Computed values

formula, symmetry, method, mean atomic volume [Å³/atom]
SrCu₄CS, P6̄m2, PET-MAD-S 1.6 (machine-learned potential), 17.0